1. Ir(111)-(2×2) with 0.25 ML of O in fcc sites, surface O atom (bonded to 3 Ir, and to Al of the adsorbate; 0.1 Å above the adsorbate-free surface's top heavy atom) beside intact adsorbed AlMe2(OiPr), coverage = 0.98/nm2: r2SCAN+rVV10 (remark: at best metastable, as a reacted form is lower) shortest O–Ir bond length 2.09 Å, longest O–Ir bond 2.15 Å, interatomic distance of the O-Al bond (substrate to adsorbate) 1.86 Å